DFT results

With DFT-PBEsol, we obtain for the (10-10) surface of wurtzite BP [P63mc] (5.5 Å film) a CBM depth below vacuum of 4.6 eV.
Calculations on a sheet of BiSb5Te9 [Cm] (2 layers) with r2SCAN+D3(BJ) yield a CBM depth below vacuum of 4.3 eV.
With hybrid DFT (HSE06), we obtain for the (11-20) surface of rhombohedral Al4C3 [R-3m] (6.7 Å film) a CBM depth below vacuum of 3.0 eV.
With HSE06@PBE, we obtain for a (100) slab of aluminium phosphate [I-4, #82] (7.6 Å thick) a CBM depth below vacuum of 4.2 eV.
Calculations on the (11-20) surface of Ca2SbCl [P3m1] (11.4 Å film) with r2SCAN+rVV10 yield a CBM depth below vacuum of 2.6 eV.
With r2SCAN+D4, we obtain for a (001) slab of Al2Ga2SiO8 [C2/m, #12] (22.4 Å thick) a CBM depth below vacuum of 4.4 eV.
Calculations on a freestanding sheet of TeCrO6 [Pm, #6] (1 monolayer) with hybrid DFT (HSE06) (remark: doubtful) yield a CBM depth below vacuum of 6.5 eV.
With HSEsol, we obtain for a (11-20) slab of Al5P3As2 [R3m, #160] (5.9 Å thick) (remark: doubtful: the step to a band edge, which was taken from another method's bands, may not hold here) a CBM depth below vacuum of 5.0 eV.